Simulation summary

At the LDA level, a neutral Sb-site vacancy (site 3 of 4) in Al7As3Sb4 in R3m (42-atom supercell, elemental reference states) (remark: doubtful: it includes the strain energy of another functional's geometry) shows a defect formation energy of 3.54 eV. According to r2SCAN, the (010) facet of GaHf5 in Cmmm (film thickness 19.6 Å) has a work function of 4.15 eV.